Relaxed structures from a DFT study of interstitial Cu at the P core of the 90° Shockley partial in InP (F-43m)

They can include metastable forms and reference structures, such as a clean host or a free molecule. Learned potentials proposed many of the starting structures, and made any amorphous part.

The defect in the dipole's cell (CuIn288P288, net moment 1 μB), relaxed in r2SCAN:
577
Lattice="20.4103 -20.5032 0.021 22.9027 20.5032 -0.0398 0 0 16.707" pbc="T T T"
In 23.621 -16.667 0.014
P 16.285 -14.095 0.019
In 18.702 -13.243 0.016
P 11.42 -10.687 0.031
P 18.674 -10.681 0.009
In 21.087 -9.827 0.005
P 21.129 -7.268 0.002
In 30.639 -6.507 0.013
In 8.952 -6.394 0.024
P 30.657 -3.981 -0.005
P 37.686 -3.905 0.007
P 8.86 -3.834 0.027
In 3.974 -2.991 0.015
P 3.595 -0.443 0.046
In 1.154 0.421 -0.002
P 36.882 2.942 0.003
P 15.008 3.107 -0.01
In 39.294 3.847 -0.011
In 17.384 3.911 -0.005
P 31.894 6.333 0.029
P 24.601 6.41 -0.011
P 17.442 6.453 0
In 27.027 7.245 -0.005
In 34.315 7.226 0.008
In 19.836 7.288 -0.01
P 12.65 9.803 -0.021
P 19.842 9.837 -0.003
P 27.055 9.81 -0.007
In 15.038 10.66 0.025
In 22.239 10.694 -0.011
In 29.474 10.665 0.008
P 29.442 13.231 -0.01
P 22.186 13.25 -0.013
In 17.379 14.054 -0.005
In 24.591 14.099 -0.018
P 24.467 16.657 -0.031
In 19.637 17.506 -0.026
In 33.013 -3.071 0.141
In 8.182 0.431 0.076
In 31.893 3.741 0.076
P 14.991 13.207 0.071
P 32.562 -0.575 0.174
In 14.545 0.597 0.198
Cu 34.374 -0.414 1.337
In 12.065 0.602 1.483
P 12.755 -3.735 1.939
In 12.671 -6.317 2.036
P 22.932 -0.433 2.047
In 25.389 0.426 1.964
P 11.433 3.041 2.027
In 9.069 7.297 2.038
P 22.894 20.056 2.044
P 17.633 -17.514 2.107
In 20.04 -16.657 2.104
P 19.918 -14.102 2.099
P 27.089 -14.055 2.07
In 15.028 -13.282 2.11
In 22.321 -13.248 2.094
P 15.035 -10.698 2.1
P 22.28 -10.692 2.09
P 29.456 -10.67 2.073
In 31.87 -9.879 2.084
In 10.215 -9.785 2.12
In 17.46 -9.831 2.099
In 24.678 -9.83 2.088
P 17.51 -7.262 2.101
P 24.7 -7.279 2.086
P 31.855 -7.346 2.079
P 10.232 -7.195 2.109
In 19.937 -6.408 2.091
In 27.098 -6.432 2.08
P 27.181 -3.88 2.074
P 5.228 -3.83 2.113
P 20.087 -3.847 2.093
In 22.514 -2.973 2.071
In 29.574 -3.046 2.08
In 36.574 -3.048 2.131
In 7.648 -2.934 2.15
In 15.279 -2.935 2.059
P 29.858 -0.495 2.104
P 36.386 -0.532 2.077
P 15.898 -0.446 2.113
In 4.792 0.429 2.141
In 18.27 0.429 2.099
In 40.891 0.438 2.053
P 4.397 2.973 2.079
P 18.508 2.984 2.079
P 25.714 2.976 2.052
In 35.564 3.667 2.113
In 28.181 3.786 2.056
In 6.751 3.906 2.05
In 20.904 3.854 2.075
In 13.794 3.952 2.052
P 35.514 6.284 2.085
P 21.006 6.411 2.078
P 28.249 6.363 2.073
P 13.846 6.482 2.08
In 30.683 7.213 2.118
In 16.249 7.282 2.088
In 23.409 7.275 2.077
P 16.244 9.826 2.102
P 23.437 9.834 2.078
P 30.707 9.8 2.093
In 18.637 10.674 2.085
In 25.849 10.687 2.078
P 18.584 13.223 2.085
P 25.813 13.25 2.074
In 20.971 14.092 2.077
In 28.228 14.111 2.08
P 20.843 16.646 2.065
In 23.231 17.506 2.057
In 34.21 -6.415 2.179
P 33.032 2.858 2.233
P 34.163 -3.858 2.273
P 7.24 -0.392 2.265
In 32.212 0.408 2.624
P 12.328 -0.433 3.853
P 30.645 -4.066 4.137
In 11.638 -2.897 4.092
In 28.708 0.429 4.123
P 14.929 2.972 4.118
P 7.883 3.103 4.147
In 24.508 3.847 4.141
In 10.269 3.948 4.122
P 10.264 6.486 4.12
P 21.234 -17.523 4.195
In 23.628 -16.661 4.192
P 16.296 -14.088 4.194
P 23.512 -14.109 4.183
In 18.712 -13.24 4.187
In 25.903 -13.247 4.176
P 11.421 -10.695 4.2
P 18.679 -10.683 4.183
P 25.856 -10.699 4.173
In 28.252 -9.865 4.164
In 13.832 -9.781 4.178
In 21.091 -9.831 4.179
P 21.127 -7.274 4.177
P 28.246 -7.327 4.165
P 13.858 -7.194 4.158
In 30.66 -6.585 4.168
In 16.306 -6.373 4.185
In 23.531 -6.409 4.172
In 9.029 -6.256 4.197
P 23.656 -3.855 4.168
P 37.73 -3.917 4.217
P 16.423 -3.807 4.191
P 9.067 -3.646 4.203
In 3.942 -3.002 4.191
In 18.889 -2.969 4.175
In 26.061 -2.997 4.162
P 3.554 -0.457 4.177
P 19.341 -0.436 4.229
P 26.34 -0.446 4.159
P 39.771 -0.429 4.168
In 1.152 0.43 4.165
In 14.719 0.402 4.193
In 21.774 0.434 4.161
In 37.358 0.474 4.157
P 29.348 2.934 4.191
P 22.085 2.984 4.157
P 36.903 2.992 4.2
In 17.317 3.839 4.157
In 39.324 3.86 4.159
P 31.88 6.338 4.237
P 17.41 6.397 4.171
P 24.617 6.411 4.156
In 34.314 7.216 4.169
In 12.661 7.299 4.167
In 19.807 7.254 4.165
In 27.039 7.266 4.151
P 12.647 9.834 4.167
P 19.827 9.809 4.169
P 27.08 9.838 4.159
In 15.045 10.659 4.186
In 22.224 10.675 4.166
In 29.502 10.716 4.17
P 15.012 13.202 4.212
P 22.175 13.232 4.163
P 29.51 13.3 4.16
In 17.401 14.044 4.189
In 24.577 14.084 4.16
P 24.444 16.64 4.151
In 19.665 17.519 4.164
In 31.858 3.754 4.315
In 32.932 -3.088 4.399
In 8.367 0.587 4.382
P 32.223 -0.621 5.109
In 10.853 0.592 5.637
P 30.153 -0.643 5.954
In 29.588 -3.14 6.216
P 36.187 -0.487 6.179
In 40.939 0.445 6.241
P 11.443 3.036 6.175
P 18.483 2.979 6.25
In 20.892 3.84 6.242
In 13.831 3.864 6.218
In 28.12 3.863 6.236
P 13.842 6.417 6.233
In 9.07 7.288 6.216
In 23.406 7.262 6.243
In 25.845 10.67 6.248
P 25.804 13.231 6.245
In 28.216 14.09 6.241
In 23.243 17.509 6.248
P 22.941 20.065 6.245
P 17.631 -17.513 6.296
In 20.039 -16.654 6.289
P 19.916 -14.098 6.281
P 27.089 -14.065 6.276
In 15.077 -13.224 6.281
In 22.321 -13.248 6.275
P 15.052 -10.656 6.266
P 22.281 -10.691 6.27
P 29.454 -10.673 6.254
In 31.858 -9.865 6.278
In 10.217 -9.783 6.283
In 17.477 -9.818 6.27
In 24.68 -9.83 6.261
P 17.52 -7.258 6.262
P 24.704 -7.279 6.26
P 31.85 -7.329 6.28
P 10.231 -7.193 6.28
In 27.107 -6.451 6.257
In 34.239 -6.5 6.333
In 19.942 -6.407 6.264
In 12.667 -6.312 6.267
P 5.207 -3.859 6.267
P 20.081 -3.851 6.258
P 27.187 -3.9 6.25
P 12.737 -3.725 6.271
In 22.502 -2.982 6.258
In 36.527 -3.037 6.271
In 7.613 -2.937 6.264
In 15.24 -2.92 6.301
P 6.996 -0.447 6.303
P 22.88 -0.439 6.273
In 4.633 0.422 6.296
In 18.109 0.435 6.304
In 25.274 0.467 6.264
P 4.388 2.979 6.264
P 25.675 3.003 6.251
In 35.665 3.847 6.301
In 6.756 3.891 6.256
P 21 6.4 6.251
P 28.226 6.42 6.257
P 35.562 6.407 6.268
In 16.233 7.265 6.256
In 30.663 7.258 6.296
P 16.237 9.814 6.27
P 23.433 9.822 6.251
P 30.7 9.832 6.267
In 18.638 10.649 6.262
P 18.598 13.195 6.268
In 20.979 14.085 6.256
P 20.858 16.64 6.252
P 34.194 -3.956 6.411
P 15.648 -0.382 6.418
P 33.24 2.94 6.409
In 33.875 0.459 6.767
P 10.575 -0.447 8.005
In 29.075 0.441 8.146
P 26.591 -0.43 8.244
In 37.372 0.388 8.236
In 28.28 -9.818 8.341
P 28.304 -7.267 8.345
P 13.885 -7.231 8.337
In 23.541 -6.402 8.349
P 30.786 -3.875 8.338
P 23.68 -3.842 8.341
In 26.088 -2.962 8.325
In 11.271 -2.915 8.26
P 39.774 -0.453 8.321
In 21.716 0.444 8.345
P 7.946 2.976 8.315
P 22.058 2.989 8.343
P 29.383 2.978 8.293
P 15.007 3.105 8.331
In 39.306 3.85 8.348
In 10.296 3.911 8.259
In 17.382 3.91 8.341
In 24.479 3.865 8.337
P 24.593 6.42 8.344
P 10.26 6.451 8.295
P 17.44 6.452 8.345
In 12.663 7.258 8.316
In 19.836 7.283 8.344
P 12.653 9.795 8.326
P 27.051 9.822 8.347
In 22.24 10.685 8.344
P 22.188 13.241 8.347
P 29.441 13.237 8.339
In 17.395 14.034 8.347
In 24.592 14.09 8.339
P 24.47 16.646 8.335
In 19.65 17.493 8.338
P 21.241 -17.523 8.379
In 23.631 -16.655 8.371
P 16.286 -14.093 8.374
P 23.522 -14.099 8.364
In 18.704 -13.24 8.369
In 25.904 -13.204 8.351
P 11.416 -10.674 8.381
P 18.675 -10.679 8.363
P 25.878 -10.657 8.351
In 13.839 -9.805 8.361
In 21.089 -9.825 8.357
P 21.131 -7.265 8.355
In 8.951 -6.384 8.369
In 16.326 -6.401 8.355
In 30.707 -6.436 8.36
P 37.701 -3.923 8.357
P 8.857 -3.826 8.364
P 16.467 -3.846 8.351
In 3.975 -2.997 8.368
In 18.91 -2.988 8.354
P 3.578 -0.454 8.432
P 19.311 -0.45 8.363
In 1.164 0.429 8.399
In 8.196 0.405 8.357
P 36.896 2.93 8.371
In 31.869 3.777 8.431
P 31.881 6.358 8.379
In 34.307 7.244 8.355
In 27.015 7.261 8.35
P 19.842 9.831 8.355
In 15.046 10.639 8.364
In 29.471 10.674 8.357
P 15.007 13.185 8.407
In 14.55 0.597 8.548
In 33.194 -3.086 8.58
P 33.943 -0.619 9.21
In 12.04 0.625 9.77
P 35.984 -0.624 10.144
P 12.739 -3.714 10.296
P 29.99 -0.502 10.286
In 25.36 0.444 10.337
P 11.436 3.058 10.349
P 27.095 -14.073 10.426
In 22.322 -13.241 10.448
P 22.286 -10.686 10.442
P 29.45 -10.683 10.426
In 31.862 -9.903 10.43
In 24.685 -9.823 10.439
P 31.844 -7.371 10.43
P 24.715 -7.27 10.433
In 19.936 -6.409 10.444
In 27.116 -6.424 10.427
In 12.667 -6.301 10.393
P 27.213 -3.868 10.409
P 20.084 -3.848 10.447
In 22.509 -2.972 10.425
In 29.612 -3.046 10.413
In 15.268 -2.942 10.42
P 22.917 -0.43 10.408
In 40.87 0.442 10.429
P 4.414 2.972 10.436
P 18.493 2.986 10.437
P 25.7 2.989 10.408
In 35.544 3.705 10.439
In 28.161 3.816 10.413
In 6.773 3.887 10.374
In 20.893 3.854 10.439
In 13.8 3.96 10.388
P 35.508 6.308 10.43
P 21 6.41 10.438
P 28.24 6.386 10.428
P 13.848 6.486 10.426
In 9.072 7.284 10.378
In 16.253 7.277 10.436
In 23.404 7.274 10.439
P 23.436 9.832 10.438
P 30.704 9.817 10.445
In 18.638 10.671 10.443
In 25.848 10.684 10.438
P 25.815 13.246 10.433
In 20.973 14.084 10.435
In 28.23 14.105 10.433
P 20.844 16.639 10.43
In 23.232 17.503 10.418
P 22.871 20.053 10.423
P 17.643 -17.512 10.464
In 20.048 -16.65 10.464
P 19.919 -14.096 10.455
In 15.028 -13.274 10.461
P 15.034 -10.692 10.453
In 10.214 -9.776 10.473
In 17.46 -9.831 10.452
P 17.51 -7.263 10.455
P 10.231 -7.188 10.457
In 34.226 -6.549 10.546
P 5.231 -3.835 10.467
In 36.515 -3.137 10.458
In 7.652 -2.956 10.491
P 15.85 -0.445 10.499
In 4.802 0.429 10.488
In 18.233 0.432 10.481
In 30.673 7.235 10.471
P 16.246 9.819 10.452
P 18.583 13.222 10.45
P 7.262 -0.406 10.575
P 33.024 2.882 10.562
P 34.168 -4.017 10.697
In 32.298 0.414 10.875
P 12.18 -0.397 12.209
In 28.811 0.413 12.346
P 39.586 -0.44 12.441
In 37.099 0.414 12.415
In 10.311 3.958 12.447
P 21.246 -17.524 12.549
In 23.638 -16.658 12.542
P 16.279 -14.109 12.542
P 23.511 -14.108 12.536
In 18.697 -13.252 12.539
In 25.903 -13.253 12.525
P 18.675 -10.692 12.535
P 25.853 -10.705 12.525
In 28.248 -9.875 12.517
In 13.832 -9.777 12.531
In 21.087 -9.836 12.53
P 21.131 -7.278 12.526
P 28.239 -7.338 12.517
P 13.858 -7.189 12.509
In 30.654 -6.605 12.522
In 16.309 -6.374 12.54
In 23.535 -6.407 12.518
P 30.628 -4.088 12.48
P 23.67 -3.852 12.509
P 16.424 -3.809 12.546
In 3.95 -3.007 12.544
In 18.892 -2.97 12.531
In 26.076 -2.991 12.495
In 11.608 -2.904 12.451
P 3.576 -0.459 12.532
P 26.421 -0.444 12.468
In 1.164 0.43 12.521
In 21.776 0.433 12.531
P 29.356 2.934 12.514
P 14.908 2.983 12.473
P 22.082 2.983 12.516
P 36.86 2.964 12.51
P 7.922 3.116 12.504
In 17.308 3.84 12.517
In 24.506 3.846 12.507
In 39.296 3.832 12.498
P 17.402 6.398 12.53
P 24.615 6.41 12.516
P 10.267 6.488 12.472
In 34.311 7.227 12.523
In 12.666 7.297 12.515
In 19.801 7.254 12.525
In 27.039 7.262 12.52
P 12.645 9.829 12.518
P 19.824 9.81 12.529
P 27.08 9.833 12.52
In 22.223 10.674 12.525
In 29.501 10.71 12.531
P 22.176 13.231 12.523
P 29.506 13.294 12.517
In 17.386 14.059 12.543
In 24.579 14.083 12.517
P 24.451 16.64 12.507
In 19.633 17.52 12.505
P 11.421 -10.687 12.552
In 9.027 -6.279 12.552
P 37.688 -3.889 12.575
P 9.058 -3.669 12.552
P 19.339 -0.436 12.59
In 14.637 0.423 12.554
In 31.849 3.779 12.644
P 31.876 6.357 12.578
In 15.054 10.623 12.552
P 15.021 13.156 12.598
In 8.287 0.61 12.685
In 32.919 -3.131 12.753
P 32.222 -0.643 13.273
P 30.177 -0.664 14.212
In 10.977 0.624 14.177
In 40.849 0.434 14.522
P 17.611 -17.518 14.631
In 20.026 -16.664 14.632
P 19.905 -14.107 14.631
P 27.092 -14.071 14.625
In 22.31 -13.254 14.626
In 15.077 -13.226 14.632
P 15.054 -10.658 14.615
P 22.272 -10.698 14.622
P 29.448 -10.685 14.608
In 31.854 -9.878 14.63
In 10.219 -9.791 14.643
In 17.479 -9.82 14.622
In 24.67 -9.836 14.609
P 17.526 -7.26 14.613
P 24.692 -7.284 14.609
P 31.829 -7.347 14.639
P 10.232 -7.2 14.639
In 27.094 -6.454 14.605
In 19.949 -6.408 14.614
In 12.668 -6.316 14.62
P 5.215 -3.854 14.625
P 20.097 -3.853 14.606
P 27.168 -3.903 14.591
P 12.736 -3.724 14.619
In 29.573 -3.158 14.562
In 7.635 -2.973 14.622
In 22.521 -2.982 14.605
In 36.471 -3.029 14.649
P 36.135 -0.476 14.572
P 22.942 -0.444 14.61
In 4.679 0.432 14.63
In 25.36 0.441 14.605
P 4.404 2.981 14.612
P 18.476 2.979 14.606
P 25.694 2.988 14.601
P 11.432 3.087 14.552
In 20.889 3.839 14.6
In 28.143 3.825 14.591
In 35.65 3.846 14.633
In 6.77 3.89 14.628
In 13.85 3.88 14.589
P 13.837 6.428 14.594
P 20.998 6.4 14.608
P 28.239 6.391 14.612
P 35.565 6.407 14.613
In 9.072 7.279 14.574
In 16.235 7.264 14.622
In 23.406 7.261 14.603
P 16.238 9.811 14.646
P 23.435 9.822 14.609
P 30.702 9.822 14.625
In 18.632 10.662 14.616
In 25.848 10.67 14.608
P 18.587 13.212 14.622
P 25.808 13.233 14.602
In 20.97 14.095 14.607
In 28.222 14.089 14.6
P 20.842 16.652 14.591
In 23.23 17.516 14.589
P 22.884 20.067 14.556
In 34.219 -6.518 14.694
In 15.243 -2.919 14.653
P 7.082 -0.452 14.669
In 18.093 0.435 14.654
P 33.229 2.971 14.708
In 30.67 7.245 14.658
P 34.154 -3.984 14.773
P 15.618 -0.374 14.757
In 33.787 0.472 14.962
P 10.549 -0.472 16.448
In 29.23 0.383 16.515
In 11.282 -2.952 16.624
P 26.666 -0.445 16.6
P 39.784 -0.444 16.643
In 37.37 0.402 16.649
P 29.416 2.941 16.647
P 21.23 -17.531 16.718
P 23.51 -14.112 16.712
In 25.889 -13.218 16.701
P 25.854 -10.677 16.7
In 28.255 -9.853 16.695
In 13.842 -9.812 16.712
P 28.244 -7.314 16.699
P 13.891 -7.239 16.685
In 16.33 -6.402 16.705
In 23.539 -6.404 16.702
P 16.476 -3.846 16.697
P 23.684 -3.845 16.695
In 18.923 -2.988 16.7
In 26.093 -2.959 16.681
P 19.341 -0.452 16.687
In 21.753 0.435 16.673
P 7.941 2.992 16.695
P 22.071 2.984 16.69
In 10.293 3.924 16.668
In 24.495 3.853 16.686
P 10.259 6.46 16.661
In 12.664 7.266 16.684
